Simulation summary

Au₈ZnIn₂ in Immm, #71 | r2SCAN | volume-specific absorption cross-section σ_abs/V of a small sphere in H₂O (400–700 nm) 22 μm²/μm³ | volume-specific absorption cross-section σ_abs/V of a small sphere in H₂O (700–1350 nm) 2.0 μm²/μm³
MgPd₉Bi₂ in P4/mmm, #123 | r2SCAN | volume-specific absorption cross-section σ_abs/V of a small sphere in H₂O (400–700 nm) 12 μm²/μm³ | volume-specific absorption cross-section σ_abs/V of a small sphere in H₂O (700–1350 nm) 3.2 μm²/μm³
La₂PdPtSi₄ in Amm2, #38 | r2SCAN | volume-specific absorption cross-section σ_abs/V of a small sphere in H₂O (400–700 nm) 18 μm²/μm³ | volume-specific absorption cross-section σ_abs/V of a small sphere in H₂O (700–1350 nm) 6.7 μm²/μm³
ZrTaNb₂ in P4/mmm, #123 | r2SCAN | volume-specific absorption cross-section σ_abs/V of a small sphere in H₂O (400–700 nm) 17 μm²/μm³ | volume-specific absorption cross-section σ_abs/V of a small sphere in H₂O (700–1350 nm) 3.3 μm²/μm³
La₂CoGe in P2₁/m, #11 | r2SCAN | volume-specific absorption cross-section σ_abs/V of a small sphere in H₂O (400–700 nm) 15 μm²/μm³ | volume-specific absorption cross-section σ_abs/V of a small sphere in H₂O (700–1350 nm) 5.2 μm²/μm³
Ba₂Rh₂Sb in C2/c, #15 | r²SCAN+rVV10 | volume-specific absorption cross-section σ_abs/V of a small sphere in H₂O (400–700 nm) 17 μm²/μm³ | volume-specific absorption cross-section σ_abs/V of a small sphere in H₂O (700–1350 nm) 4.7 μm²/μm³
MgHf₃Ru₄ in P4/mmm, #123 | r2SCAN | volume-specific absorption cross-section σ_abs/V of a small sphere in H₂O (400–700 nm) 11 μm²/μm³ | volume-specific absorption cross-section σ_abs/V of a small sphere in H₂O (700–1350 nm) 7.7 μm²/μm³
Hf₂TiC₃ in P3̄m1, #164 | r2SCAN | volume-specific absorption cross-section σ_abs/V of a small sphere in H₂O (400–700 nm) 15 μm²/μm³ | volume-specific absorption cross-section σ_abs/V of a small sphere in H₂O (700–1350 nm) 6.6 μm²/μm³
BiPtGaO₆ in P3̄1c, #163 | r2SCAN | volume-specific absorption cross-section σ_abs/V of a small sphere in H₂O (400–700 nm) 10 μm²/μm³ | volume-specific absorption cross-section σ_abs/V of a small sphere in H₂O (700–1350 nm) 8.8 μm²/μm³
Ti2IrTe6 in C2/m | r²SCAN+rVV10 | volume-specific absorption cross-section σ_abs/V of a small sphere in H₂O (400–700 nm) 11 μm²/μm³ | volume-specific absorption cross-section σ_abs/V of a small sphere in H₂O (700–1350 nm) 4.1 μm²/μm³
La3Pt2In3 in P-62m | r2SCAN | volume-specific absorption cross-section σ_abs/V of a small sphere in H₂O (400–700 nm) 21 μm²/μm³ | volume-specific absorption cross-section σ_abs/V of a small sphere in H₂O (700–1350 nm) 4.8 μm²/μm³
Zr₂Co₂Pd in P4/mbm, #127 | r2SCAN | volume-specific absorption cross-section σ_abs/V of a small sphere in H₂O (400–700 nm) 12 μm²/μm³ | volume-specific absorption cross-section σ_abs/V of a small sphere in H₂O (700–1350 nm) 4.1 μm²/μm³
Er₂CoGa₈ in P4/mmm, #123 | r2SCAN | volume-specific absorption cross-section σ_abs/V of a small sphere in H₂O (400–700 nm) 11 μm²/μm³ | volume-specific absorption cross-section σ_abs/V of a small sphere in H₂O (700–1350 nm) 3.9 μm²/μm³
Rh₂Pd₂Pt in Cmcm, #63 | r2SCAN | volume-specific absorption cross-section σ_abs/V of a small sphere in H₂O (400–700 nm) 8.5 μm²/μm³ | volume-specific absorption cross-section σ_abs/V of a small sphere in H₂O (700–1350 nm) 1.6 μm²/μm³
La₂NiSi₃ in P6/mmm, #191 | r2SCAN | volume-specific absorption cross-section σ_abs/V of a small sphere in H₂O (400–700 nm) 14 μm²/μm³ | volume-specific absorption cross-section σ_abs/V of a small sphere in H₂O (700–1350 nm) 5.0 μm²/μm³
LaMg2GaSn in I4mm | r2SCAN | volume-specific absorption cross-section σ_abs/V of a small sphere in H₂O (400–700 nm) 16 μm²/μm³ | volume-specific absorption cross-section σ_abs/V of a small sphere in H₂O (700–1350 nm) 6.1 μm²/μm³